1. Au5Cu4(001) surface (I4/mmm, #139), t_film = 7.3 Å: SevenNet-0 (machine-learned potential) surface energy γ 1.13 J/m^2